monoclinic HfO2, nearest-neighbor Ba_Hf–Vac_O pair, O site with 3 Hf ligands, mean bond length 2.08 Å, net spin moment 0 μB when the charge is 0 and 1 μB when it is -1 | r2SCAN + one-dimensional multiphonon theory with HSE06 coupling (remark: such values missed their lab check badly, and real capture can be far faster) | direct multiphonon electron capture cross-section at 300 K, charge state 0 8.2e-16 cm²